First-principles data

At the rev-vdW-DF2 level, Nb3Mo3RuIr (Pmm2) shows a calculated bandgap of 0.00 eV. According to DFT (PBEsol), Sc3C (R-3c) (constrained to the Sc3O lattice) has a calculated bandgap of 0.00 eV.